According to DD-PBE0 on HSE06 geometries, a H–Mg defect pair (H$_{i}$–Mg$_{Al}$) in θ-Al$_2$O$_3$ (space group C2/m, No. 12) (charge -1, spin 1/2, on the Al site with 6 O at a mean 1.93 Å, about C1 symmetry, nucleus: Al with 4 O at 1.77 to 1.79 Å and 1 H at 1.99 Å, 1.99 Å from the atom with the most spin) (remark: this charge is never the stable one; the isotropic part lacks core polarization) has a ²⁷Al isotropic hyperfine coupling constant of 17.7 MHz and an axial part b of the aluminum-27 hyperfine interaction (A∥ = A$_{iso}$ + 2b) of 8.51 MHz. At the DD-PBE0 on HSE06 geometries level, Si on Al's site next to Y on Al's site in wurtzite AlN (space group P63mc) (charge 0, spin 1/2, about C1 symmetry, nucleus: Al with 4 N at 1.88 to 1.90 Å, 5.28 Å from the atom with the most spin) (remark: the isotropic part lacks core polarization) shows a ²⁷Al isotropic hyperfine coupling constant of 26.1 MHz and an axial part b of the aluminum-27 hyperfine interaction (A∥ = A$_{iso}$ + 2b) of 1.02 MHz.